CO adsorbed on a free monolayer of MoSe2, coverage 0.66 per nm², intact | r2SCAN+rVV10 (remark: not checked against measurements) | adsorption energy E_ads (negative = exothermic) -0.11 eV
single nitrogen vacancy near the interface of fully strained Al₀.₅Ga₀.₅N on (0001)-oriented GaN, 1.6 Å into GaN from interface 1, Ga-polarity (0001) face of GaN touching Al₀.₅Ga₀.₅N, 4 bonds to Ga | TASK (remark: one site in one model; a metastable level in HSE06; the same calculation in HSE06 missed its lab check) | +3/+2 CTL relative to the GaN VBM 0.01 eV
gaseous MgEt(NH2), name: amido(ethyl)magnesium | binary-encounter-Bethe (BEB) theory on G0W0 levels//ωB97X-D3(BJ) (remark: this method missed its lab check) | peak electron-impact total ionization cross section (TICS) 12.6 Å²
H_i in a-In-Sn-O (In:Sn = 9:1), 153-atom cell, configuration 4, Fermi energy at the conduction band edge, ½H₂ reference | HSE (remark: a learned potential made the glass; not checked against measurements; includes a lasting rearrangement of the glass) | ΔEf of OH adjacent to two trapped electrons at its lowest-energy site (q = -1) 0.89 eV